Calculated properties

According to transition-state theory on optB88-vdW//r2SCAN+rVV10 (no better than guessing on published processes), the initial uptake of (1-ethyl-1,4-cyclohexadiene)(ethylbenzene)ruthenium after the inhibitor (dimethylamino)trimethylsilane (100 Pa; a full layer wherever it stays) on adsorbate-free Ru(0001) against model SiOCH (methylated a-SiO2, 2.8 Si-bound CH3 and 1.4 OH per square nanometre) (precursor pressure at the surface 10 Pa) (remark: r2SCAN+rVV10 missed its lab check on sticking probabilities; first steps on ideal surfaces, not a film's selectivity; one patch of a glass that a learned potential made; the slab may have a lower form; this approach missed its lab check on selectivity; uptake on Ru(0001) is rough; uptake on SiOCH may be too low) has a log10(R_Ru(0001)/R_SiOCH) for uptake at 150 °C of -8.5 and a log10(R_Ru(0001)/R_SiOCH) for uptake at 250 °C of -5.5.